{"formula": "CaBePH", "sg": "P3m1, #156", "xc": "r2SCAN", "atomic volume [Å3/atom]": 14}
{"formula": "TiAl", "sg": "P6₃/mmc, #194", "xc": "MS2", "atomic volume [Å3/atom]": 17}
{"formula": "ordered Ba₀.₅Sr₀.₅Pb₂Te₃", "sg": "C2/m, #12", "xc": "r2SCAN+rVV10+SOC", "atomic volume [Å3/atom]": 36}
{"formula": "Ge2SSe", "sg": "R-3m", "xc": "PET-OMAD-S (machine-learned potential)", "atomic volume [Å3/atom]": 20}
{"formula": "Ba2MgH6", "sg": "P-3m1", "xc": "OFR2", "atomic volume [Å3/atom]": 14}
{"formula": "NbMoSe₃Te", "sg": "P3m1, #156", "xc": "HSE06+D3(BJ)", "atomic volume [Å3/atom]": 20}
{"formula": "RbCaSbI₆", "sg": "P312, #149", "case": "under biaxial strain of -0.75% in the (0001) plane", "xc": "r2SCAN", "atomic volume [Å3/atom]": 49}
{"formula": "Mo2Ru4AgAl", "sg": "R-3m", "case": "-2.4% uniaxial strain along [0001]", "xc": "TM", "atomic volume [Å3/atom]": 14}